formula & symmetry & system & functional & result & experiment \\
\hline
tungsten disulphide (WS2) & No. 194 & - & PBE+D3(BJ) & lowest zone-center optical phonon frequency (negative if imaginary) 30.19 cm^-1; ε∞ (isotropic average) 11.61 & WS2 (3R, R3m): electronic permittivity 6.8 (along c, from reflectance at 0.83 um, at liquid-nitrogen temperature) \\
Pb2HfTiO6 & No. 87 & - & DFT-PBEsol & lowest zone-center optical phonon frequency (negative if imaginary) -63.11 cm^-1; ε∞ (isotropic average) 7.437; long-wavelength index of refraction (isotropic average) 2.727; double refraction (ne − no) 0.018 & - \\
Pb2SnTiO6 & No. 87 & - & MACE-MPA-0 (machine-learned potential) & lowest zone-center optical phonon frequency (negative if imaginary) -67.75 cm^-1 & - \\
Sc3NbN4 & No. 221 & in the HfSc3N4 lattice & PET-OMAD-S (machine-learned potential) & lowest zone-center optical phonon frequency (negative if imaginary) 209.6 cm^-1 & - \\
B2 ScRu & No. 221 & uniaxial strain ∥ [110]: +1.5% & SevenNet-l3i5 (machine-learned potential) & lowest zone-center optical phonon frequency (negative if imaginary) 163.2 cm^-1 & - \\
Sc2CS & No. 160 & - & PET-MAD-S 1.6 (machine-learned potential) & lowest zone-center optical phonon frequency (negative if imaginary) 63.79 cm^-1 & - \\
TiCoAgAl & No. 99 & - & DFT-PBE & lowest zone-center optical phonon frequency (negative if imaginary) 98.56 cm^-1 & - \\
TiGeO4 & No. 216 & in the SiGeO4 lattice & DFT-PBEsol & lowest zone-center optical phonon frequency (negative if imaginary) -285.9 cm^-1 & - \\